Computed values

Crystal; System; Method; Remark; Result
amorphous InGaZnO4 of low density (4.75 g/cm³); "In atom (bonded to 6 O; 2.53 Å from the defect) at interstitial H (charge +1; as a hydroxyl; nearest metals In at 2.5 Å, In at 2.6 Å, In at 2.7 Å, Zn at 2.9 Å and Ga at 3.2 Å)"; DFT (r2SCAN); "such values missed their lab check, which had only other elements; a learned potential made the glass"; "quadrupole coupling C_Q of ¹¹⁵In 239 MHz; field-gradient asymmetry η 0.83"
amorphous In-Ga mixed oxide with a molar In-to-Ga ratio of 3:1; In atom (bonded to 5 O at 2.07 to 2.34 Å), melt-quench model no. 3, without defects; LAK on r2SCAN geometries; "such values missed their lab check, which had only other elements; a learned potential made the glass"; quadrupole coupling C_Q of ¹¹⁵In -257 MHz